According to r2SCAN+rVV10, the Pᵢ defect in ZB indium arsenide has a nearest-neighbour distance dNN of P (neighbour: As), charge +1 of 2.31 Å.